Computed values

Crystal	Space group	Method	Formation enthalpy [eV per atom]
Y2Mg4Cd2Te	I4/mmm	r²SCAN	-0.38
Ca1 N1 Ni1	P4/mmm	GGA-PBEsol	-0.71
Br3 Ga1 Rb1	P2_1/c	r2SCAN+rVV10	-1.38
GaAlSe2	R3m	r2SCAN+rVV10	-0.75